Computed values

| crystal | space group | case | method | remark | result |
|---|---|---|---|---|---|
| D022 TaAl3 | I4/mmm | +0.75% shear strain between [100] and [001] | r²SCAN | - | average nearest-neighbor distance 2.711 Å; minimum first-shell distance around Ta 2.712 Å; maximum first-shell bond length around tantalum 2.875 Å |
| monoclinic intermetallic Nb$_{6}$Cr | C2/m | +0.5% uniaxial strain parallel to [100] | SevenNet-l3i5 (machine-learned potential) | without LO-TO splitting | highest optical phonon frequency at Γ 230 cm⁻¹ |
| double perovskite Sr2AlTaO6 | Fm-3m | - | SevenNet-l3i5 (machine-learned potential) | - | V/N 12 Å³ per atom |
| orthorhombic Cu$_{2}$HgZrSe$_{2}$Te$_{2}$ | Fmm2 | +2% biaxial strain parallel to (100), zero out-of-plane strain | r²SCAN | - | average nearest-neighbor distance 2.564 Å; minimum first-shell distance around Se 2.463 Å; maximum first-shell bond length around selenium 2.802 Å |
| tetragonal intermetallic CuAg$_{2}$Sn | I4/mmm | - | TM | doubtful | average electron speed at the Fermi level 10.18 10⁵ m/s |
| rhombohedral AlB$_{4}$N$_{5}$ | R3m | biaxially strained by +1% in the (0001) plane | LMBJ | - | computed E$_{gap}$ 4.5 eV |
| tetragonal In$_{2}$GaF$_{5}$ (indium gallium fluoride) | I4mm | +2% uniaxial strain parallel to [110] | DFT-LDA | - | computed E$_{gap}$ 2.4 eV |
| tetragonal FrBa$_{2}$F$_{5}$ (francium barium fluoride) | I4/mmm | in the FrPb$_{2}$F$_{5}$ lattice | r²SCAN | - | average nearest-neighbor distance 2.544 Å; average Ba-site bond length (5 nearest neighbors) 2.464 Å |